Computed values

Q: What does HSE06 give for Ga3ZnY (I4mm, No. 107)?
A: The calculated Eg is 0.00 eV.

Task: estimate the BEEF-vdW result for ZrHfSe2Te2 (P2/m, No. 10).
Answer: average DOS within approximately ±0.2 eV of the Fermi level 0.162 states/eV per atom

Q: What does HSE06 give for zinc-blende GaN (F-43m, No. 216) (-1.5% strain applied along the [111] axis)?
A: The calculated Eg is 2.99 eV.
Experiment gives unstrained GaN (cubic, F-43m) a band gap of 3.3 eV.

Q: What does BEEF-vdW give for NiAu2Zn (I-4m2)?
A: The volume per atom is 15.7 Å3/atom.